With r2SCAN+rVV10, we obtain for a lone copper adatom at a close-packed step on Cu(100) whose edge has ruthenium in every second site (remark: this method missed its lab check on barriers; the added element's arrangement is assumed) an activation energy for adatom hopping on the upper terrace of 0.617 eV, an edge-diffusion activation barrier at the lower step edge (hop mechanism) of 0.312 eV, an activation energy for hopping down over the step edge, starting at the upper edge of 0.772 eV, an ESB for a descending hop (descent transition state relative to terrace transition state) of 0.074 eV, an activation energy for step descent via the exchange mechanism, starting at the upper edge of 0.339 eV and an ES barrier for descent by exchange, E_saddle(step) − E_saddle(terrace) of -0.358 eV.